First-principles data

ZrTi5 [P-62m] by DFT-r2SCAN => plasma frequency 3.20 eV, rms band velocity at the Fermi level 2.81 ×10⁵ m/s, interconnect figure of merit ρλ 14.5 ×10⁻¹⁶ Ω m², minimum plasma energy ħω_p 3.10 eV, highest plasma frequency ω_p in any direction 3.24 eV, electrical resistivity times electron mean free path (ρ·λ) for transport along the best axis 14.1 ×10⁻¹⁶ Ω m²